Simulation summary

| Compound | Space group | System | Functional | Shortest Ta–P separation, defect charge +2 [angstrom] | Displacement of Ta from the lattice site in charge state +2 [angstrom] | Shortest Ta–P separation, defect charge +1 [angstrom] | Displacement of Ta from the lattice site in charge state +1 [angstrom] | Shortest Ta–P separation, defect charge 0 [angstrom] | Displacement of Ta from the lattice site in charge state 0 [angstrom] |
|---|---|---|---|---|---|---|---|---|---|
| ordered In0.25Al0.75P | P-43m, #215 | Ta_Al defect, ordered phase of the alloy | DFT-HSE06 | 2.40 | 0.01 | 2.42 | 0.01 | 2.45 | 0.01 |